Simulation summary

| Formula | Case | Theory | Remark | Result |
|---|---|---|---|---|
| H in an interstitial site at the commensurate MoSi2(110)/TiN(111) interface, MoSi2 in its tetragonal form and TiN with Ti termination | one solute per 0.71 nm² of interface, lattice-matched at 4:9 surface cells with a 0.1° twist, mismatch strain of 0.9% and 0.6% taken up by TiN | DFT-r2SCAN | not checked against measurements; an idealized interface, with no sites tried inside the TiN; the conductor would break within itself first | free-surface segregation energy from an interstitial site in bulk MoSi2 (negative if bound), solute on the TiN fracture surface -2.62 eV |
| interstitial H at the coincidence interface of tetragonal MoSi2(110) with two sheets of graphene | one solute atom per 0.71 nm², matched at 4:13 surface cells, rotated by 13.9°, graphene strained by 2.1% and 1.8% | r2SCAN+rVV10 | not checked against measurements; an idealized interface, with no sites tried inside the graphene | fracture-surface segregation energy of an interstitial solute relative to bulk MoSi2, solute on the MoSi2 side (negative if bound) -1.55 eV |